{"compound": "BaV2CoO8 (10-10) surface", "space_group": "P-3", "system": "13.4 Å film", "method": "r2SCAN meta-GGA", "mean nearest-neighbor separation [Å]": 1.799, "extent of the slab's atomic coordinates along the surface normal [Å]": 12.45, "shortest interatomic distance [Å]": 1.619}